| formula | symmetry | system | method | remark | result |
|---|---|---|---|---|---|
| GaInAsSb | Pmn21 | Ga-site Al, 1 out of 8 | rVV10 | doubtful: it includes the strain energy of another functional's geometry | ΔE_sub -0.28 eV |
| YSnF7 | P21 | - | HSE | - | calculated widest band gap in the vicinity of the Fermi level 7.496 eV; calculated gap between the highest occupied and lowest unoccupied levels 7.496 eV |